formula; symmetry; system; method; remark; result; measured
tetragonal Ba2Zn; #140; -; SevenNet-l3i5 (machine-learned potential); -; formation energy -0.14 eV/atom; -
monoclinic Ca2AlNbO6(010) surface; #14; 8.1 Å thick layer; r²SCAN+D3(BJ); -; calculated smallest direct gap 3.097 eV; -
hexagonal YCuP(11-20) surface; #187; 9.7 Å thick layer; r²SCAN+SOC; -; work function 3.68 eV; -
hexagonal ZrNb5N6; #187; neutral vacancy on the Zr sublattice (V_Zr), simulation box of 48 atoms; r²SCAN+SOC; -; density of states within about 0.4 eV of the Fermi level 0.237 states/eV per atom; -
tetragonal SrAg2Bi2(100) surface; #129; 7.1 Å thick layer; DFT-PBEsol; -; surface energy 0.57 J/m2; -
Ta2MoS5Se; Cm; -; r²SCAN+D3(BJ); -; mean spacing of the layers 6.128 Å; -
RhBi2; P-1; neutral Rh vacancy (site 2 of 2), 24-atom cell; DFT-r2SCAN; -; density of states within about 0.4 eV of the Fermi level 0.354 states/eV per atom; -
Hf7TiC8; C2/m; Sc substituting for Hf (site 4 of 4), 7.14% Sc; BEEF-vdW; -; density of states within about 0.4 eV of the Fermi level 0.169 states/eV per atom; -
rhombohedral RbSbTe2; #166; Se incorporated on the Te sublattice (Se_Te), substituted fraction x = 1/14; TASK; -; "calculated widest gap near the Fermi level 1.349 eV; calculated gap between filled and empty levels 1.349 eV"; -
FeIr2Pt; -; (100) film, around 8 angstroms thick, outermost iron swapped out for ruthenium; DFT-r2SCAN; doubtful; magnetic moment 0.23 μB/atom; -
tetragonal SrLa2Sn2; #127; -; DFT (LDA); -; calculated band gap 0.00 eV; -
tetragonal HfCoPt2; #139; -; DFT-PBEsol; -; magnetic moment 0.36 μB/atom; -
triclinic Mg5Zn4Al4; #2; neutral vacancy on the Mg sublattice (V_Mg) (4-fold site), 26-atom host supercell, chemical potentials taken from the elemental phases; PET-MAD-S 1.6 (machine-learned potential); -; formation energy 1.22 eV; -
orthorhombic BaSrCdAs2(100) surface; #36; 4.5 Å thick layer; r²SCAN+D3(BJ)-ATM; -; electron affinity 1.46 eV; -
hexagonal Zr3NiCu2Al3(10-10) surface; #189; 5.6 Å thick layer; DFT-PBEsol; -; surface energy 2.24 J/m2; -
monoclinic SrCuO2; #11; -; MS-PBEl; -; calculated band gap 0.00 eV; SrCuO2 (phase not stated): optical gap 1.8 eV
monoclinic Nb2WS4Se2; #8; sheet, 1L nanosheet; HSE06+D3(BJ); doubtful; work function 6.17 eV; -
Si2GeSn; Ama2; neutral Sn vacancy, 32-atom cell; DFT-r2SCAN; -; "mean outward shift of the defect site's first shell of neighbours -0.534 Å; largest shift of a host atom 1.295 Å"; -
trigonal Ca3Mg2Cu2P4; #164; neutral vacancy on the Cu sublattice (V_Cu), 33-atom host supercell, chemical potentials taken from the elemental phases; DFT (LDA); doubtful: it includes the strain energy of another functional's geometry; formation energy 0.69 eV; -
orthorhombic FePt3Ni2; #65; neutral vacancy on the Ni sublattice (V_Ni) (site 2 of 3), simulation box of 36 atoms; DFT-r2SCAN; -; "density of states within about 0.4 eV of the Fermi level 0.782 states/eV per atom; spin polarisation near the Fermi level -54.84 %; net spin moment of the cell 36.86 μB; largest spin moment on one atom 3.449 μB"; -
tetragonal Rh8Cu; #139; -; r²SCAN+D3(BJ); -; volume 13.4 Å³/atom; -
Zr2Ni12Si7; P-3; Ga substituting for Si (6-fold site), 1 in 14; DFT-HSE06; doubtful: the average over energy may be far from the value at the Fermi level itself, and can even change the other way; density of states within about 0.4 eV of the Fermi level 0.319 states/eV per atom; -
trigonal Ti3VAl2N2(11-20) surface; #156; 7.3 Å thick layer; DFT-PBEsol; -; work function 3.45 eV; -
tetragonal In4Ga2P3As3; #115; neutral vacancy on the In sublattice (V_In) (site 2 of 2), 24-atom host supercell, chemical potentials taken from the elemental phases; TM; doubtful: it includes the strain energy of another functional's geometry; formation energy 3.22 eV; -
Mn2Ge; Fmmm; -; DFT-HSE06; -; calculated band gap 0.00 eV; -
rhombohedral Ga4Al3As7; #146; neutral vacancy on the Ga sublattice (V_Ga) (site 1 of 2), 56-atom host supercell, chemical potentials taken from the elemental phases; rSCAN; doubtful: it includes the strain energy of another functional's geometry; formation energy 4.06 eV; -
AcHO2; P21/m; (100) surface, 17.3 Å film; DFT-HSE06; -; ionization potential 5.29 eV; -
monoclinic Al6P5As; #5; -; PET-OMAD-S (machine-learned potential); -; volume 20.8 Å³/atom; -
NaVF4; P21/c; (001) surface, 11.0 Å film; DFT-r2SCAN; -; ionization potential 4.87 eV; -
orthorhombic TiSnS3Se; #44; -; DFT-r2SCAN; -; volume 23.0 Å³/atom; -
orthorhombic Pd3Cu3In2; #47; Sn incorporated on the In sublattice (Sn_In), substituted fraction x = 1/8; DFT-HSE06; -; substitution energy 0.19 eV; -
tetragonal ordered In0.5Ga0.5As(100) surface; #115; 14.5 Å thick layer; DFT-PBEsol; -; electron affinity 4.27 eV; -